monoclinic hafnium(IV) oxide (P2$_1$/c), complex formed by N on the O site and N on the O site, charge -1, spin 1/2, on the O site with 4 Hf at a mean 2.20 Å and the O site with 4 Hf at a mean 2.20 Å, about Ci symmetry, nucleus: Hf with 6 O at 2.04 to 2.26 Å and 1 N at 2.17 Å, 2.17 Å from the atom with the most spin, mean of 2 alike by DFT-HSE06 (remark: this charge is never the stable one; the isotropic part lacks core polarization) -> isotropic hyperfine coupling constant of ¹⁷⁷Hf 11.4 MHz, axial hyperfine constant b of hafnium-177 with A∥ = a + 2b 2.19 MHz